Simulation summary

We ran r²SCAN on GeHf4In (Cmmm) and found that its crystallographic density Dx is 12.15 g/cm3, its average nearest-neighbor distance ⟨dNN⟩ is 2.962 angstrom, its lattice constant a is 4.989 angstrom, its b-axis lattice constant is 9.922 angstrom, its lattice parameter c is 4.978 angstrom and its average Ge-site bond length (14 nearest neighbors) is 3.181 angstrom.
When In3MnNi2 (P4/mmm) is calculated with PBEsol, the density of states within about 0.4 eV of the Fermi energy is 0.547 states/eV per atom and the largest atomic spin magnetic moment is 3.193 Bohr magnetons.
When Pd2Cd (P63/mmc) is calculated with PBEsol, the average volume per atom is 16 Å³ per atom.
When AlAsIn2P2 (P3m1) (+0.8% (0001) biaxial strain) is calculated with r²SCANh, the theoretical lowest direct bandgap is 1.551 eV.